Computed values

Within MS1, monoclinic HfSi6C3Ge4 in Cm, no. 8 is found to have an average DOS within approximately ±0.4 eV of the Fermi level of 0.206 states/eV per atom.
orthorhombic In2Co in Fddd, no. 70 (-1.5% strain applied along the [001] axis) was studied in HSE, where its average DOS within approximately ±0.4 eV of the Fermi level equals 0.459 states/eV per atom, its strain energy per atom equals 2.085 meV/atom and its uniaxial stress (tension positive) equals -2.480 GPa.
Within DFT-LDA, monoclinic GaAs5 in Cc, no. 9 (at 8 gigapascals) is found to have an average DOS within approximately ±0.4 eV of the Fermi level of 0.343 states/eV per atom.
Within r²SCAN+SOC, Sc8AsP5S2 in Immm is found to have an average DOS within approximately ±0.4 eV of the Fermi level of 0.241 states/eV per atom.
Within HSE, orthorhombic ordered Hf0.75Zr0.25Ru in Pmmm, no. 47 is found to have an average DOS within approximately ±0.4 eV of the Fermi level of 0.161 states/eV per atom.
tetragonal Sn3AlY12 in P4/mmm, no. 123 (using the La12AlSn3 cell parameters) was studied in GGA-PBEsol, where its average DOS within approximately ±0.4 eV of the Fermi level equals 1.360 states/eV per atom.
Mg6MnAs2 in P-62m (P-62m order with 42% unlike pairs) was studied in r²SCAN (remark: not the ground state), where its average DOS within approximately ±0.4 eV of the Fermi level equals 0.335 states/eV per atom, its degree of spin polarisation around EF equals -10.26 %, its maximum site-projected spin moment equals 3.975 Bohr magnetons and its ΔE relative to the P-62m ordered structure (50% unlike pairs) equals 25.57 meV/atom.
monoclinic Sn4Si7C in Pm, no. 6 (+2% biaxial strain parallel to (010)) was studied in GGA-PBEsol, where its average DOS within approximately ±0.4 eV of the Fermi level equals 0.172 states/eV per atom, its strain energy per atom equals 7.613 meV/atom and its avg. in-plane stress (+ = tension) equals 2.756 GPa.
orthorhombic Nb5B6 in Cmmm, no. 65 (+0.5% strain applied along the [010] axis) was studied in GGA-PBEsol, where its average DOS within approximately ±0.4 eV of the Fermi level equals 0.286 states/eV per atom, its strain energy per atom equals 0.388 meV/atom and its uniaxial stress (tension positive) equals 2.470 GPa.
monoclinic Mo2ZrSe8 in C2/m, no. 12 was studied in DFT-LDA, where its average DOS within approximately ±0.4 eV of the Fermi level equals 0.563 states/eV per atom.
Within MS-PBEl, CoPtIr2Ge2Si6 in Pm (-3% biaxial strain in the (001) plane) is found to have an average DOS within approximately ±0.4 eV of the Fermi level of 0.282 states/eV per atom.
Within GGA-PBEsol, TaRhGa in Pnma (on the lattice of ScRhGa) is found to have an average DOS within approximately ±0.4 eV of the Fermi level of 0.675 states/eV per atom.
monoclinic RuPN in P2_1/c, no. 14 was studied in r²SCAN, where its average DOS within approximately ±0.4 eV of the Fermi level equals 0.309 states/eV per atom and its E − E(Pmn21 ordering) equals 108.4 meV/atom.
TaSe2 in P-6m2 (+5.4% shear strain between [1-100] and [0001]) was studied in DFT-LDA, where its average DOS within approximately ±0.4 eV of the Fermi level equals 0.691 states/eV per atom.
orthorhombic AlCu5Ni6 in Immm, no. 71 (+1% strain applied along the [010] axis) was studied in GGA-PBEsol, where its average DOS within approximately ±0.4 eV of the Fermi level equals 1.095 states/eV per atom, its strain energy per atom equals 0.242 meV/atom and its uniaxial stress (tension positive) equals 0.747 GPa.
Within GGA-PBEsol, monoclinic IrFeCaGe2 in C2, no. 5 (remark: doubtful: it relaxed to a cell whose proportions differ from the given one's by over 8%) is found to have an average DOS within approximately ±0.4 eV of the Fermi level of 0.639 states/eV per atom, a degree of spin polarisation around EF of -30.27 %, a maximum site-projected spin moment of 1.154 Bohr magnetons and an E − E(I-4m2 ordering) of -10.50 meV/atom.
Within GGA-PBEsol, tetragonal Cr3Ti2Sc in P4/mmm, no. 123 (remark: doubtful) is found to have an average DOS within approximately ±0.4 eV of the Fermi level of 1.286 states/eV per atom and a maximum site-projected spin moment of 2.439 Bohr magnetons.
Within LAK, trigonal SnHf3Se7Te in P3m1, no. 156 (+2.4% equibiaxial strain in (0001), other strain components zero) (remark: doubtful: the average over energy may be far from the value at the Fermi level itself, and can even change the other way) is found to have an average DOS within approximately ±0.4 eV of the Fermi level of 0.108 states/eV per atom.
monoclinic Ge6Si5C5 in Cm, no. 8 (at 2 gigapascals) was studied in DFT-LDA, where its average DOS within approximately ±0.4 eV of the Fermi level equals 0.229 states/eV per atom.
monoclinic ordered Ta1.5Nb0.5Ru in Pm, no. 6 was studied in HSE, where its average DOS within approximately ±0.4 eV of the Fermi level equals 0.619 states/eV per atom.
monoclinic WPO4F in C2/c, no. 15 was studied in r²SCAN-L, where its average DOS within approximately ±0.4 eV of the Fermi level equals 0.703 states/eV per atom.
Zr2Ti2Cr3N7 in R3m was studied in GGA-PBEsol, where its average DOS within approximately ±0.4 eV of the Fermi level equals 0.428 states/eV per atom, its degree of spin polarisation around EF equals 12.25 % and its maximum site-projected spin moment equals 2.140 Bohr magnetons.
Within r²SCAN, SrPd6Bi in Cmmm (on the lattice of CaPd6Bi) is found to have an average DOS within approximately ±0.4 eV of the Fermi level of 0.382 states/eV per atom.
Within TM, Nb2RuIrO8 in Imm2 (+1.5% biaxial strain in the (001) plane, other dimensions held) is found to have an average DOS within approximately ±0.4 eV of the Fermi level of 0.226 states/eV per atom, a degree of spin polarisation around EF of -31.37 %, a maximum site-projected spin moment of 0.661 Bohr magnetons, a strain energy per atom of 8.079 meV/atom and an avg. in-plane stress (+ = tension) of 7.925 GPa.
Within HSE, orthorhombic FeW4MoTa6 in Imm2, no. 44 is found to have an average DOS within approximately ±0.4 eV of the Fermi level of 0.516 states/eV per atom.
Within DFT-LDA, monoclinic SnSc6Te4S in C2/m, no. 12 is found to have an average DOS within approximately ±0.4 eV of the Fermi level of 0.566 states/eV per atom.
hexagonal LuNaTe2 in P-6m2, no. 187 was studied in r²SCAN, where its average DOS within approximately ±0.4 eV of the Fermi level equals 0.408 states/eV per atom and its E − E(P63/mmc ordering) equals 297.6 meV/atom.
Within DFT-LDA, tetragonal Pt9FeW2 in P4/mmm, no. 123 is found to have an average DOS within approximately ±0.4 eV of the Fermi level of 1.093 states/eV per atom, a degree of spin polarisation around EF of -31.70 % and a maximum site-projected spin moment of 2.962 Bohr magnetons.
tetragonal PdNi11V2Ca2 in I4/mmm, no. 139 (at 6 gigapascals) was studied in TM, where its average DOS within approximately ±0.4 eV of the Fermi level equals 0.836 states/eV per atom.
Within GGA-PBEsol, tetragonal AlZnCo2Rh2Ti2 in P-4m2, no. 115 is found to have an average DOS within approximately ±0.4 eV of the Fermi level of 0.605 states/eV per atom.
monoclinic MoNb10 in C2/m, no. 12 was studied in GGA-PBEsol, where its average DOS within approximately ±0.4 eV of the Fermi level equals 1.276 states/eV per atom.
Within optB88-vdW, orthorhombic ScSe5 in Cmcm, no. 63 is found to have an average DOS within approximately ±0.4 eV of the Fermi level of 0.406 states/eV per atom.